Computed values

DD-PBE0 on HSE06 geometries predicts that the fluorine-manganese pair (F_i–Mn_Ga) in GaN (charge 0, spin 3/2, about Cs symmetry, nucleus: Ga with 4 N at 1.94 to 1.98 Å, 3.22 Å from the atom with the most spin) (remark: the isotropic part lacks core polarization) has an isotropic hf interaction constant a of ⁶⁹Ga of 24.5 MHz and a ⁶⁹Ga anisotropic hyperfine parameter b (A∥ = a + 2b) of 1.94 MHz.

HSE predicts that Rh on Ga's site in β-Ga2O3 (C2/m) (charge +1, spin 1/2, on the Ga site with 6 O at a mean 2.00 Å, about Cs symmetry, nucleus: Ga with 4 O at 1.82 to 1.88 Å, 3.36 Å from the atom with the most spin, mean of 2 alike) (remark: the isotropic part lacks core polarization) has an isotropic hf interaction constant a of ⁶⁹Ga of -18.0 MHz and a ⁶⁹Ga anisotropic hyperfine parameter b (A∥ = a + 2b) of -0.43 MHz.